DFT results

Formula & Symmetry & Theory & N(E) within ~0.2 eV of E$_F$ [states/eV per atom] \\
\hline
CSi$_2$ & P3m1, no. 156 & PBE & 0.181 \\